{"formula": "S-covered Nb(110) at a coverage of 4.3 S atoms/nm², starting from the clean surface", "case": "0.92 nm² cell", "xc": "r2SCAN+rVV10", "remark": "from a provisional projection", "⟨ICOHP⟩ of S–Nb bonds, added S bound to 4 Nb [eV]": -2.77, "average covalent bond order ICOBI between S and Nb for newly added S bonded to 4 Nb": 0.48}